Computed values

Q: What does MACE-MPA-0 (machine-learned potential) give for neutral O at an interstitial site in GaZnIr₂ in #123 (32-atom cell, μi = μi(pure element))?
A: The E_form is 1.61 eV.

Q: What does PET-MAD-S 1.6 (machine-learned potential) give for a neutral P vacancy (site 1 of 2) in Sc4P3Te in P63/mmc (48-atom cell, from the pure elements)?
A: The E_form is 3.95 eV.

Task: estimate the DFT (PBEsol) result for the neutral N vacancy (next to 3 Ta and 3 W) in WTa₂N₃ in #187 (24-atom cell, μi = μi(pure element)).
Answer: E_form 2.27 eV

Task: estimate the DFT (PBEsol) result for the neutral Mn vacancy in Mn₂YB₂ in #139 (25-atom cell, μi = μi(pure element)).
Answer: E_form 2.19 eV